DFT-r2SCAN predicts that S_Se in ordered Mg₀.₁₂₅Zn₀.₈₇₅Se in F4̄3m (site 16e of an ordered alloy, neighbours 3×Zn and 1×Mg, ⟨d⟩ = 2.47 Å) has a Q_Bader(S), q = 0 of -1.14 e.